Calculated properties

Me-amd adsorbed on Al/Cu-terminated θ-CuAl2(101), Me-amd: N,N'-dimethylacetamidinate | r2SCAN+rVV10//rev-vdW-DF2 (remark: the same calculation in rev-vdW-DF2 missed its lab check) | ΔE_form with CH4, NH3 and H2 gases as the energy reference 3.35 eV
amorphous In-Ga-Zn oxide (In:Ga:Zn = 1:4:1), Ga atom (with a share of the trapped electrons; neighbours O at 1.88, 1.94, 1.96 and 2.03 Å; nearest metal Ga at 2.57 Å; 4.29 Å from the defect) at interstitial H (charge -1; as a hydroxyl; nearest metals Ga at 2.4 Å, In at 2.4 Å, Ga at 2.5 Å, Zn at 2.6 Å and Ga at 2.7 Å) | LAK ΔSCF on r2SCAN geometries (remark: not checked against measurements; a learned potential made the glass; metals trap two of the electrons, and in HSE06 such forms are almost never as stable as charge +1; without the cell's charged background, about 0.2 eV higher per unit of positive charge) | Ga 2p BE shift vs. mean Ga BE of the defect-free film 0.04 eV
Si(100)-(2×1), with one H on each dimer atom, band of the C-C stretch of CH bonded to two C (mixed with the bend of CH bonded to two C; the highest in wavenumber of 3 such; one mode per cell) at the reacting site after the step Si-H* + CoCp2 → Si-C5H5* + CoH(C5H5), 1.2 nm² cell | GGA-PBEsol (remark: the product may have lower forms) | avg. bond length (stretching bonds) 1.368 Å
rupture of the Si-N bond of Si(NH2)(OH)2-NH2 (cluster model of silicon nitride) in aqueous solution by the anion HO2⁻ with its O-O bond kept, 1 M etchant, 3 more waters treated explicitly, associative channel, distinct from the lowest-lying path found | ωB97M-V/SMD//B3LYP-D4 (remark: this method missed its lab check; ωB97M-V's Si-N barriers are far below those from measured etch rates) | ΔG‡ at 25 °C (maximum rise in G from the reactants or any prior minimum) 41.2 kJ/mol
aminated monoclinic HfO2(001), with 3.8 bridging NH2 and 3.8 bridging OH per nm², then modified (added HCl: 5.7 per nm²), recoil ejection of NH4 from the surface, kick along the outward normal to the group NH4 as a whole, which has no covalent bonds to the surface and whose N lies 0.54 Å below the highest atom, 1.06 nm² cell at 0 K | r2SCAN+rVV10 on r2SCAN geometries (remark: not checked against measurements; it's an ion on the surface but leaves neutral, so this includes moving an electron) | unrelaxed removal energy of neutral NH4 (all atoms fixed) 5.75 eV
bare Ru(0001), band of the antisymmetric Ru-O stretch of O bonded to three Ru (3 modes per cell) at the reacting site after the step RuO4 → RuO3* + O*, 1.0 nm² cell | rev-vdW-DF2 (remark: such values missed their lab check in r2SCAN+rVV10; the product may have lower forms) | intensity-weighted ⟨ν̃_harm⟩ 410 1/cm
wet-chemical Si-Ge bond oxidation in SiGe (Si(GeH3)3-GeH3 cluster) by aqueous H2O2 containing HCl, 3 more explicit waters, c(etchant) = 1 mol/L, etchant preassembled, oxidation in one step | ωB97M-V/SMD//B3LYP-D4 (remark: this method missed its lab check; the change with temperature is unreliable; probably too high, as this functional overestimates saddles with a long O-O bond; ωB97M-V's barriers for Ge and SiGe are far above those from measured etch rates) | ΔG‡ at 80 °C (maximum rise in G from the reactants or any prior minimum) 161.3 kJ/mol | log10 of the reaction rate per bond in 1/s from the Eyring equation at 80 °C with the preassociated etchant complex at 1 M -11.0
BN [F-43m], Ti_B defect, N↑ − N↓ equivalent to 1 μB at q = 0 and 2 μB at q = -1 | HSE | ΔQ (0/-1) 0.47 amu^½ Å | largest shift in atomic position between the relaxed 0 and -1 charge states 0.05 Å
rearranged fluorinated hex-La2O3(0001) with F, F-substituted at 3.3 O per nm² (2 F per O), reaction O(surface) + 2 HF(g) → 2 F(surface) + H2O(g), 1.20 nm² supercell | RPBE//r2SCAN+rVV10 (remark: not checked against measurements; a rebuilt layer, which a real surface needn't reach; the slab may be too thin) | mean energy of reaction for building up this coverage from zero -1.67 eV | mean reaction energy between 2.5 nm⁻² and this coverage -1.86 eV
α-cristobalite SiO2(101) surface with 4.9 single silanol groups per nm², O atom (in ClHOSb; bonded to H and Sb; accepting an H bond from O, donating an H bond to O) of the adsorbed product of the step O-SbCl2* + H2O → O-SbCl(OH)* + HCl (earlier: SbCl3 binds at O-H and loses Cl as HCl), areal coverage of 0.61 per square nanometer | PBEsol ΔSCF on r2SCAN+rVV10 geometries (remark: its lab check passed, but had no case like this; the product may have lower forms; less sure, as electrons probably drifted into a level that the hole pulls down) | O 1s BE (vs. E_vac of the adsorbate-free surface, one-point calibration to experiment) 537.94 eV | XPS chemical shift of O 1s from the substrate component 0.00 eV
2H-AlN, Na_Al defect, charge +2, spin 1, about C3v symmetry, nucleus: Al with 4 N at 1.86 to 1.92 Å, 1.92 Å from the atom with the most spin, mean of 3 alike | HSE (remark: the ground state is unsure; may be spin-contaminated; the isotropic part lacks core polarization) | ²⁷Al principal hyperfine constant A_ii (smallest in magnitude) -11.7 MHz | intermediate-magnitude principal value of the ²⁷Al hyperfine tensor -13.2 MHz | aluminum-27 A-tensor principal value with the largest magnitude -13.2 MHz
a-In-Zn-O (cation ratio In:Zn = 2:1), O atom (bonded to 3 In and 1 Zn; 2.99 Å from the defect) at an O vacancy holding one H (charge -1; as H on metal; the missing O was bonded to 3 In; nearest metals In at 1.8 Å, In at 2.0 Å, In at 3.0 Å, In at 3.5 Å and Zn at 3.5 Å) | r²SCAN (remark: not checked against measurements; a learned potential made the glass; it may ionize in a larger cell; metals trap two of the electrons, and in HSE06 such forms are almost never as stable as charge +1; includes a lasting rearrangement of the glass; without the cell's charged background, about 0.2 eV higher per unit of positive charge; with the core hole its sign may differ) | O 1s XPS binding energy shift (initial-state approximation) referenced to the mean of all O sites in the defect-free film 0.23 eV | initial-state O 1s core-level shift (CLS) from the same atom's binding energy in the pristine structure 0.04 eV
reaction of BClI2 with HI to form BI3 and HCl in the gas phase | r2SCAN-D4//ωB97X-D3(BJ) | ΔH_rxn at 298 K 25.5 kJ/mol
beta-Ga2O3 [C2/m], Zn_Ga–Li_i complex, lowest-energy structure taken separately for each charge | HSE (remark: the supercell may bias an open shell's anisotropy; not checked against measurements) | formation energy relative to the unstrained crystal at -1.5% hydrostatic volume strain, charge +1, Fermi energy at the valence band edge 156 meV | formation energy relative to the unstrained crystal at +1.5% hydrostatic volume strain, charge +1, Fermi energy at the valence band edge -149 meV | change in defect formation energy at +2% biaxial strain in the (001) plane for charge state +1, with the Fermi level at the VBM -377 meV | change in defect formation energy at -1% strain under uniaxial stress along [100], charge state +1, Fermi level at the VBM 141 meV | change in defect formation energy at +1% strain under uniaxial stress along [100], charge state +1, Fermi level at the VBM -138 meV
Si0.5Ge0.5(100) with OH at each dimer's Si site and H at its Ge site, arranged on alternate sides of the dimer row, band of the Si-O stretch of OH bonded to Si (mixed with the bend of OH bonded to Si; motion of the slab's own bonds; 2 modes per cell) at the reacting site after the step O-H* + SiMe3(NMe2) → O-SiMe3* + HNMe2, 1.2 nm² surface cell | r2SCAN+rVV10 (remark: one random arrangement of the alloy; the product may have lower forms) | avg. bond length (stretching bonds) 1.657 Å | k_∥ (Cartesian, interatomic, along the bond) 24.4 eV/Å² | assigned motion's contribution to the vibrational band 56 %
the reaction SiCl2CH2CHCH2* → SiClCH2CHCH2* + Cl* on Co/Si-terminated CoSi2(110) | harmonic transition-state theory on optB88-vdW//rev-vdW-DF2 (remark: the same calculation in rev-vdW-DF2 missed its lab check on barriers) | log10 k_fwd (s⁻¹) at 200 °C 11.3 | log10 k_fwd (s⁻¹) at 300 °C 11.6 | log10 k_fwd (s⁻¹) at 400 °C 11.7
elementary step Mo(CH2CHCH2)4* → Mo(CH2CHCH2)3* + CH2CHCH2* on Mo(110) at an H precoverage of 11.4 nm⁻², supercell area of 1.75 nm² | RPBE//rev-vdW-DF2 (remark: any barrier to entering the layer is left out) | E_TS − E(gas-phase reactant) 1.66 eV
bare Al(111), ordered monolayer of the carboxylic acid C3H6O2 (R-COOH → RCOO* + ½ H2, R = ethyl), 4.84 molecules per nm², 1 per cell | rev-vdW-DF2 (remark: not checked against measurements; a thicker slab binds a little more weakly) | ΔE_rxn per molecule (vs uncoated surface + gas, negative if favourable) -1.94 eV | area-normalised energy of reaction between the uncoated substrate and the vapour (negative when exothermic) -9.4 eV/nm²
Pd2Si [P-62m], migration of the Ir interstitial | PBEsol on r2SCAN geometries (remark: not checked against measurements; the whole cell distorts, so it may depend on the cell's size) | migration energy in the (001) plane 2.39 eV | 3D migration barrier 3.12 eV | formation energy of the highest transition state for Ir migration, referenced to bulk Ir 3.29 eV | diffusion barrier between interstitial sites, excluding paths that rest on a host atom's site 2.88 eV
Si3Ge (P-4m2) doped with gallium to 1.9×10²⁰ cm⁻³ (0.521% of the silicon sites), long-range-ordered alloy, q = 0 dopant with periodic images, nearest neighbors 2 Si and 2 Ge, r2SCAN lattice of the undoped host, site point group mm2 | r²SCAN (remark: not checked against measurements; another form is close in energy, and other methods may prefer it) | mean Ga nearest-neighbour bond length 2.401 Å | min. NN distance of Ga 2.386 Å | largest first-shell Ga–neighbor separation 2.417 Å | off-centre displacement of gallium 0.02 Å | ⟨d_NN⟩ of the replaced atom in the pure host 2.379 Å | mean stress-free linear lattice strain 0.017 %
rhombohedral AlLaO3, W_i defect, chemical potentials referenced to the elemental phases | r2SCAN with HSE06 band edges (remark: a lower state may be missing; an unsure finite-size correction; the guest may have taken a host atom's site; not checked against measurements) | E_form (E_F at midgap) 8.81 eV | equilibrium charge state for a mid-gap Fermi level 5 e
gas-phase abstraction SiH(N(CH3)2)3 + Br → SiH(N(CH2)(CH3))(N(CH3)2)2 + HBr | collision-limit rate theory on PBE0-D3(BJ)//ωB97X-D3(BJ) (remark: no saddle was found, and the real rate may be far lower) | log10 of an upper bound on the high-pressure-limit rate coefficient in cm³ molecule⁻¹ s⁻¹ at 100 °C -9.6 | log10 of an upper bound on the high-pressure-limit rate coefficient in cm³ molecule⁻¹ s⁻¹ at 200 °C -9.5 | log10 of an upper bound on the high-pressure-limit rate coefficient in cm³ molecule⁻¹ s⁻¹ at 300 °C -9.5 | log10 of an upper bound on the high-pressure-limit rate coefficient in cm³ molecule⁻¹ s⁻¹ at 400 °C -9.4
W-on-Ga substitutional defect near the amorphous HfO2/amorphous InGaZnO4 heterointerface, a-InGaZnO4 side of interface 1, d = 2.8 Å | HSE (remark: one site in one model; one charge is only metastable; the glass itself may hold the carrier; a lower state of another sort isn't counted) | (+3/+2) charge transition level above the VBM of amorphous InGaZnO4 2.83 eV | (+3/+1) charge transition level above the VBM of amorphous InGaZnO4 2.68 eV
aqueous oxidation of the Si-H bond of Si-H on the dimer of a nine-atom cage cut from Si(100) and capped with H (a cluster model of silicon) by ClO⁻, stepwise oxidative pathway, 1 M etchant, 3 added explicit waters | PBE0-D3(BJ)/SMD//B3LYP-D4 (remark: this method missed its lab check; the change with temperature is unreliable; only the oxidant's O transfer was searched, and its Cl transfer may be much faster) | log10 of the per-bond transition state theory rate in s⁻¹ at 80 °C in 1 M etchant 0.9
amorphous In-Ga-Zn-O (In:Ga:Zn = 2:3:1), O atom (bonded to 2 In and 1 Zn; 3.23 Å from the defect) at an O vacancy holding one H (charge +1; as H on metal; the missing O was bonded to 2 Ga and 1 Zn; nearest metals Ga at 1.7 Å, Ga at 1.7 Å, Zn at 2.6 Å, Ga at 3.5 Å and Zn at 3.5 Å) | r²SCAN (remark: not checked against measurements; a learned potential made the glass; includes a lasting rearrangement of the glass; without the cell's charged background, about 0.2 eV higher per unit of positive charge; with the core hole its sign may differ) | O 1s XPS binding energy shift (initial-state approximation) referenced to the mean of all O sites in the defect-free film -0.33 eV | initial-state O 1s core-level shift (CLS) from the same atom's binding energy in the pristine structure 0.06 eV
amorphous In-Ga-Zn oxide (In:Ga:Zn = 10:1:1), O atom (of a hydroxyl; neighbours In at 2.16 Å (which has 5 O), In at 2.29 Å (6 O), In at 2.46 Å (6 O); H at 0.972 Å; 0.97 Å from the defect) at interstitial H (charge +1; as a hydroxyl; nearest metals In at 2.7 Å, In at 2.7 Å, In at 2.7 Å, In at 3.2 Å and In at 3.2 Å) | r²SCAN (remark: such values missed their lab check; a learned potential made the glass; the structure isn't a minimum in HSE06) | ¹⁷O quadrupolar coupling constant C_Q -6.44 MHz | quadrupolar asymmetry 0.11
gas-phase ion-pair formation e⁻ + MoCl2(NCMe)2 → MoCl(NCMe)2⁺ (rearranged) + Cl⁻ + e⁻, NCMe: acetonitrile | PBE0-D3(BJ)//ωB97X-D3(BJ) (remark: not checked against measurements) | 0 K thermochemical limit for the reaction 6.08 eV
shorted Hf0.5Zr0.5O2-based FeCAP (Pca21 phase, (111) orientation) with Pt(111) electrodes, 6 cation planes thick, ordered alloy, fcc Pt strained to fit the film, abrupt single-domain model, polarization counted from cubic fluorite, with La in place of all the outermost cations and 1/2 O removed for each outermost cation at its top interface, polarized toward the top interface | PBEsol with a finer k-mesh on r2SCAN+rVV10 geometries (remark: the same calculation in HSE06 missed its lab check; an electrode reconstructed) | electron barrier height for polarization directed away from the interface 2.14 eV | n-type Schottky barrier with polarisation pointing towards the interface 2.68 eV | Φ_p (P pointing away from the interface) 1.84 eV | p-type SBH (polarization into the interface) 1.30 eV
amorphous In-Ga oxide (In:Ga = 1:5), O atom (neighbours Ga at 1.81 Å (which has 4 O), Ga at 1.82 Å (4 O)), defect-free, quenched sample 8, 1 eV broadening, energy scale calibrated to ZnO's measured peak | r2SCAN with half a core hole (remark: such values missed their lab check; a learned potential made the glass) | leading-edge position of the O K-edge XAS at σ_abs = 0.25 Mb 532.02 eV | O K-edge absorption centroid position in the 528–548 eV window 539.28 eV | O K-edge XAS peak position (1st of 4 peaks) 534.2 eV | O K-edge absorption peak energy (2nd of 4 peaks) 536.3 eV | E_peak (O K-edge absorption, peak 3 of 4) 541.0 eV | O K-edge XAS peak position (4th of 4 peaks) 544.2 eV
Si–Ge bond scission in aqueous SiH2(OH)-GeH3, a molecular model of SiGe, by H2O with the aid of NH3, extra explicit waters: 3, etchant: 1 M, mechanism: associative | LC-ωPBE-D3(BJ)/SMD//B3LYP-D4 (remark: this method missed its lab check) | ΔG(separated reactants → reactant complex) at 25 °C 17.4 kJ/mol | first transition-state free energy with respect to infinitely separated reactants (silicon–oxygen bond formation and hydrogen transfer, 25 °C) 45.2 kJ/mol | ΔG(INT1, adduct) at 25 °C relative to separated reactants 37.9 kJ/mol | Gibbs free energy of TS2 (Si–Ge bond cleavage) relative to the separated reactants at 25 °C 59.1 kJ/mol | ΔG(IM2) relative to isolated reactants (bond cleaved, new group on central atom, T = 25 °C) 23.6 kJ/mol | Gibbs free energy of TS3 (H transfer) relative to the separated reactants at 25 °C 31.6 kJ/mol
Σ3 (112)[1-10] symmetric tilt grain boundary in CsCl-type IrAl, tensile test perpendicular to the GB plane at 0 K with fixed in-plane lattice parameters, 40-site bicrystal 4.2 Å wide at its narrowest, GBs 12 Å apart, E_cut = 450 eV | r²SCAN (remark: not checked against measurements; usually a few % past an instability) | ideal strength in tension, taken as the highest normal stress 30.9 GPa
pristine (110) facet of Cu, ordered monolayer of the phosphonic acid C12H27O3P (R-PO(OH)2 → RPO3H* + ½ H2, R = dodecyl), 3.72 × 10¹⁴ molecules/cm², 1 per cell | rev-vdW-DF2 (remark: this kind of calculation missed its lab check; such changes were mostly too negative; a thicker slab binds a little more weakly) | work function change upon coating -0.69 eV